Simulation summary

C₈H₈Br₄ in P2₁/c, pressure: 2 GPa by r2SCAN+D3(BJ) => first-shell C bond distance (max.) 1.495 Å, ΔV/V_0 -10.67 %
C₆H₇FO₃ in P1, pressure: 4 GPa by HSE06+D3 => first-shell C bond distance (max.) 1.086 Å, ΔV/V_0 -14.44 %
orthorhombic AgCNS, +1% [001] uniaxial strain by r2SCAN => first-shell C bond distance (max.) 1.172 Å, strain averaged over the two transverse directions -0.267 %
Ru2Nb2C3 in C2/m, -1% biaxial strain in the (010) plane by r2SCAN => first-shell C bond distance (max.) 2.248 Å, perpendicular strain ε_⊥ along the (010) normal 0.821 %
TaW₃C₂N₂ in Cm, +0.8% [001] uniaxial strain by r2SCAN => first-shell C bond distance (max.) 2.229 Å, strain averaged over the two transverse directions -0.187 %
C22H18O2 in P-1, at 1 GPa by rVV10 (remark: doubtful: the result may have an error that comes from the set-up or the analysis) => first-shell C bond distance (max.) 1.520 Å
C₂N₂S₂Se in Pnma, ε_biax = +2.4% in the (001) plane by r2SCAN+D3(BJ) => first-shell C bond distance (max.) 1.163 Å, perpendicular strain ε_⊥ along the (001) normal -2.274 %
Si₂CGe in Pmc2₁, ε_biax = -0.5% in the (100) plane by r2SCAN => first-shell C bond distance (max.) 1.992 Å, perpendicular strain ε_⊥ along the (100) normal 0.221 %
C₁₆H₆Cl₂N₄ in P2₁/c, pressure: 3 GPa by r2SCAN+D3(BJ) => first-shell C bond distance (max.) 1.486 Å, ΔV/V_0 -13.31 %
C₂₀H₁₆Br₂ in P1̄, ε_biax = +1.5% in the (001) plane by HSE06+D3 => first-shell C bond distance (max.) 1.486 Å, perpendicular strain ε_⊥ along the (001) normal -1.406 %
Hf₅ZrC₂P₂ in Amm2, ε_biax = +3% in the (100) plane by r2SCAN => first-shell C bond distance (max.) 2.347 Å, perpendicular strain ε_⊥ along the (100) normal -1.882 %
C₄F₁₂O₅Sb₂ in C2/c, pressure: 4 GPa by r2SCAN+D3(BJ) => first-shell C bond distance (max.) 1.339 Å, ΔV/V_0 -17.50 %